Computed values

| compound | space group | system | functional | remark | formation energy with Fermi level in mid gap [eV] |
|---|---|---|---|---|---|
| bismuth thiophosphate (BiPS$_{4}$) | Ibca, #73 | Sn on the Bi site (Sn$_{Bi}$), 8e site, x = 0, y = 0.25, z = 0.11, in the growth limit that most favours the defect | r2SCAN+rVV10 with HSE06 band edges | - | 0.58 |
| AgP$_{15}$ | P-1, #2 | Ge on the P site (Ge$_{P}$), 2i site at (0.37, 0.55, 0.63), under the growth conditions most favorable for the defect | r2SCAN+rVV10 with HSE06 band edges | - | 0.41 |
| silver bismuth sulfide (AgBiS$_{2}$) | R-3m, #166 | N on the S site (N$_{S}$), in the growth regime where the defect forms most readily | r2SCAN with HSE06 band edges | - | 2.95 |
| BaMgO$_{2}$ | Cmcm, #63 | missing Mg atom (v$_{Mg}$), in the growth regime where the defect forms most readily | r2SCAN with HSE06 band edges | - | 0.78 |
| 2-manganese tetraphosphide | P-1, #2 | Ge on the P site (Ge$_{P}$), 2i site at (0.4, 0.3, 0.96), under the growth conditions most favorable for the defect | r2SCAN with HSE06 band edges | - | 0.68 |
| β-silicon carbide | - | S on the C site (S$_{C}$), in the growth regime where the defect forms most readily | r2SCAN with HSE06 band edges | further charges may be stable | 1.44 |
| GaSe2 | P1 | Ga vacancy, site 1a at 0 0 0, in the growth that favours it most | r2SCAN+rVV10 with HSE06 band edges | further charges may be stable | 0.30 |
| half-Heusler DyPtSb | - | H at an interstitial site (H$_{i}$), in the growth regime where the defect forms most readily | r2SCAN with HSE06 band edges | - | 1.64 |